Computed values

[r2SCAN+rVV10] bare Ru(0001), reaction Hf(NMe2)4 → C8H23HfN4* + H* (by C-H scission; Hf(NMe2)4 = tetrakis(dimethylamido)hafnium) at a full inhibitor layer of (dimethylamino)dimethyl(octyl)silane (bound by SiMe2(nOct)(NMe2) → SiC12H28N* + ½ H2; 1.9 per nm²), 1.57 nm² cell (remark: may include the layer's own decomposition): transition-state Bader charge of the reacting Ru atom = 0.06 e